Calculated properties

Within DFT-r2SCAN, tetragonal CoGeZr (space group P4/nmm) is found to have a net spin moment of 0.3 μ_B/atom.